Calculated properties

crystal; symmetry; case; theory; result
triclinic YW6P4Cl4; #2; uniaxial strain ∥ [010]: -2.4%, transverse dimensions constant; PBE; "DOS within ~0.4 eV of EF 0.256 states/eV per atom; strain-induced change in total energy 6.413 meV atom⁻¹; axial stress under uniaxial loading (tensile positive) -4.615 GPa"
hexagonal Nb5C6; #193; -; LDA; DOS within ~0.4 eV of EF 0.354 states/eV per atom